First-principles data

With PET-MAD-S 1.6 (machine-learned potential), we obtain for TiVB4 (titanium vanadium boride) [P6/mmm] a volume of 8 Å³ per atom.
With PBEsol, we obtain for BeHgS2 (beryllium mercury sulfide) [Pmc21] a transverse speed of sound in a polycrystal of 2.316 km/s and an elastic Debye temperature of 289.4 K.
Calculations on the Y-Zn-Al compound Y4ZnAl3 [P4/mmm] with rSCAN (remark: doubtful: it includes the strain energy of another functional's geometry) yield an energy of formation of -0.5 eV per atom.
With r2SCAN, we obtain for Cu2ZnSnSe3S [Cm] a density of 5.417 g/cm³, a mean distance to the nearest neighbour of 2.362 Å, a lattice constant a of 7.919 Å, a lattice constant b of 7.964 Å, a lattice constant c of 6.886 Å and a β of the conventional cell of 125.0 °.